Formula & Symmetry & Case & Functional & one-dimensional root-mean-square displacement of germanium at 298 K from dispersion-corrected r2SCAN [Å] \\
\hline
GeIrSe & P2_1/c, No. 14 & element: Ge & r²SCAN+rVV10, harmonic & 0.063 \\